Within optB88-vdW, neutral Cu on the Ag site (Cu_Ag) in Ta₂AgCu₃ [No. 156] (24-atom supercell, elemental reference states) (remark: doubtful: it includes the strain energy of another functional's geometry) is found to have a formation energy of -0.28 eV.